{"compound": "HgPb₂S₄Zn", "space_group": "R3m, rhombohedral", "method": "PBEsol", "reciprocal of the direction-averaged inverse hole effective mass [m0]": 0.702}
{"compound": "AlCl₆Y", "space_group": "C2, monoclinic", "method": "rev-vdW-DF2", "volume per atom [A^3/atom]": 25.7}